compound & space group & system & theory & remark & result \\
\hline
monoclinic InGaZnO$_4$ & #10 & tin replacing gallium next to a vacancy on the oxygen sublattice, with its cations ordered, on the O site with 2 Ga + 2 Zn neighbours at a mean 1.99 Å, net spin 1 μB at charge +2 and 0 μB at charge +1 & HSE06 + one-dimensional multiphonon theory & one charge is never the lowest (negative U); the pair isn't bound at some charges; other routes probably dominate; such values missed their lab check badly, and real capture can be far faster & direct non-radiative multiphonon capture cross-section for electrons at 300 K, defect initially in charge state +2 2.9e-15 cm²; direct non-radiative multiphonon capture cross-section for electrons at 150 K, defect initially in charge state +2 7.4e-16 cm²; direct non-radiative multiphonon capture cross-section for electrons at 450 K, defect initially in charge state +2 8.9e-15 cm²; electron trapping coefficient at 300 K via direct multiphonon emission, trap charge state +2 prior to capture 6.9e-08 cm³/s; E$_a$ of the electron capture cross section around 300 K, defect initially in charge state +2 0.07 eV; direct NMP hole capture cross section, 300 K, charge state +1 7.4e-20 cm² \\
amorphous SiO$_2$ with 4.1 OH/nm² & - & reaction [C4H11O2Si]* + Ru(tmm)(CO)3 → [C4H11O2Si]Ru(tmm)(CO)2* + CO (Ru(tmm)(CO)3 = tricarbonyl(trimethylenemethane)ruthenium) at a full inhibitor layer of butyltrihydroxysilane (bound by Si(nBu)(OH)3 + H* → SiC4H11O2* + H2O; 2.8 per nm²), 1.45 nm² cell, gas at 10 Pa & transition-state theory on rev-vdW-DF2//r²SCAN+rVV10 & not checked against measurements; an unconfirmed saddle; one patch of a glass that a learned potential made; the slab has a lower form; with estimated vibrations & activation energy of the reaction from the adsorbed state, from the local Arrhenius slope at 250 °C 1.61 eV; decadic logarithm of the rate coefficient in s⁻¹ for reaction out of the adsorbed state at 250 °C -3.6; log10 of the rate constant of the reverse reaction in s⁻¹ at 250 °C 10.3; log10 of the reactive sticking coefficient at 250 °C -16.6 \\